r2SCAN predicts that rhombohedral Al6Au12Ag in R-3, no. 148 has a mean interband ε2 from 800 to 2500 nm of 64.
r2SCAN gives tetragonal AlIn5La in P4/mmm, no. 123 an electrons per atom (filled shells, La 5d) of 2.4, a band centre from the Fermi level (filled shells, La 5d) of -2.58 eV, an electrons per atom (filled shells, La 4f) of 0.2, a band centre from the Fermi level (filled shells, La 4f) of -1.09 eV, an electrons per atom (filled shells, In 5s) of 1.2 and a band centre from the Fermi level (filled shells, In 5s) of -5.16 eV.